Calculations on cubic ordered Cs0.25Na0.75F (No. 221) with DFT (PBE) yield a mean clamped-ion dielectric constant of 2.036, an orientationally averaged refractive index in the long-wavelength limit of 1.427 and a birefringence n_∥ − n_⊥ relative to the optic axis of 0.000.